DFT (r2SCAN) gives MoIr (P4/mmm) an energy of formation of -0.31 eV/atom. DFT (LDA) predicts that CoNi2Si3P6 (C2, no. 5) (remark: doubtful: it includes the strain energy of another functional's geometry) has an energy of formation of -0.29 eV/atom. DFT (LDA) gives indium niobate (Cmmm, no. 65) (remark: doubtful: it includes the strain energy of another functional's geometry) an energy of formation of -2.55 eV/atom. vdW-DF3-opt2 predicts that VGa (Cmcm, no. 63) has an energy of formation of -0.12 eV/atom. hybrid DFT (HSE06) predicts that PdAgN2 (P6_3/mmc, no. 194) has an energy of formation of 1.26 eV/atom. DFT-PBEsol gives Pb2SnMgSe4 (Pm, no. 6) an energy of formation of -0.54 eV/atom. DFT-PBEsol predicts that In3Al3P2As4 (P3m1, no. 156) has an energy of formation of -0.31 eV/atom. DFT-PBEsol gives RbKPdBr3Cl (Pm, no. 6) an energy of formation of -1.32 eV/atom.